Simulation summary

compound	system	theory	signed vertical distance of Hf above the clean slab's top atoms [angstrom]	shift of Hf from its lattice site [angstrom]	distance from the hafnium atom to its nearest silicon neighbor [angstrom]	Hf Bader charge [e]	maximal displacement magnitude among host atoms [angstrom]
ZrSi2(021) slab with one Hf atom substituted at the Zr site 4.3 Å below its Si-terminated surface	axes c < a < b	rev-vdW-DF2	-4.34	0.01	2.70	1.29	0.02